r2SCAN meta-GGA predicts that palladium replacing cobalt (site 2 of 2) in tetragonal Co₄PtNi₁₅ (P4/mmm, no. 123) (25% Pd-doped) has an a-axis lattice constant of 3.574 Å, a lattice constant c of 17.38 Å, a mean distance between the dopant and its 12 nearest neighbours of 2.553 Å and a relative variation of the volume per atom of 1.991 %.
r2SCAN meta-GGA predicts that orthorhombic Ca₂ZnGa₄Al₃ (C222, no. 21) has an a-axis lattice constant of 5.999 Å, a b lattice parameter of 6.023 Å and a lattice constant c of 10.92 Å.
r2SCAN meta-GGA gives Ga substituting for Pb (site 1 of 3) in Pb3CdSn2Se6 (P1) (1 in 6) an a-axis lattice constant of 4.204 Å, a b lattice parameter of 7.435 Å, a lattice constant c of 11.36 Å, a mean distance between the dopant and its 6 nearest neighbours of 2.965 Å and a relative variation of the volume per atom of -2.383 %.
DFT (PBEsol) predicts that FeAgCuO4 (Imma) has an a-axis lattice constant of 5.576 Å, a b lattice parameter of 5.643 Å and a lattice constant c of 9.692 Å.
DFT (PBEsol) predicts that hexagonal FeIrGa (P6̄2m, no. 189) has an a-axis lattice constant of 7.114 Å, a lattice constant c of 2.779 Å, a ρ_calc of 13.00 g/cm3, a mean nearest-neighbour distance of 2.556 Å and a minimum interatomic distance of 2.509 Å.
HSE06 hybrid DFT gives iron replacing vanadium in orthorhombic TiVO₄ (Pca2₁, no. 29) (1 out of 8) (remark: doubtful: the cells may differ in a second way, such as a distortion that only some of them made, so their differences needn't come from the stated change) an a-axis lattice constant of 5.101 Å, a b lattice parameter of 5.400 Å, a lattice constant c of 9.119 Å and a relative variation of the volume per atom of 0.676 %.
r2SCAN meta-GGA predicts that Co substituting for W (6-fold site) in W2As3 (C2/m) (1 in 12) has an a-axis lattice constant of 13.18 Å, a b lattice parameter of 3.355 Å, a lattice constant c of 9.504 Å, a mean distance between the dopant and its 6 nearest neighbours of 2.464 Å and a relative variation of the volume per atom of -1.115 %.
r2SCAN meta-GGA predicts that Au5CuBi (P4/mmm) has an a-axis lattice constant of 3.969 Å and a lattice constant c of 8.697 Å.